First-principles data

compound & functional & remark & result \\
\hline
Pd(110) [Fm$\bar{3}$m] deposited on SnO$_2$(110) [P4$_2$/mnm] & r2SCAN+rVV10 with HSE06 band edges & this method failed a lab check: a barrier's change between two metals on one substrate & electron injection barrier 0.02 eV; hole injection barrier 2.83 eV \\
Sr$_2$Sn(100) [Pnma] on a Sr$_3$P$_2$O$_8$(01$\bar{1}$5) [R$\bar{3}$m] substrate & r2SCAN+rVV10 & - & work of separation 0.92 J/m²; minimum atom–atom distance between film and substrate 2.44 angstrom; interface dipole potential step ΔV -0.37 eV \\
film of TaB on AlGaN$_2$(0001) & r2SCAN with HSE06 band edges & this method failed its lab check & electron injection barrier 2.00 eV; hole injection barrier 2.18 eV \\
Cd(0001) on Sr-ended SrHfO3(101) (orthorhombic perovskite structure) & r2SCAN+rVV10 with HSE06 band edges & - & electron injection barrier 2.75 eV \\